First-principles data

When ordered Bi2Te0.5Se1.5S (space group Cm) is calculated with SCAN+rVV10 (remark: doubtful: it includes the strain energy of another functional's geometry), the mixing enthalpy with respect to C2/m Bi2Te2S and C2/m Bi2Se2S is 2.624 meV atom⁻¹.